First-principles data

Rh2InPb3 (Fmm2) by DFT-r2SCAN => formation energy -0.18 eV per atom
BaAl2Si2O8 (P21/c), (201) surface by DFT-r2SCAN => ionization energy 6.65 eV
BaPdZn (P4/nmm, #129) by DFT-PBEsol => volume 24.9 Å³ per atom
La2GaAlO6 (R-3), Ca on La's site by the study of a defect (r2SCAN, against HSE06's band edges, with one trapped carrier's self-interaction removed) => defect's formation energy in mid-gap, under the growth that favours it -0.44 eV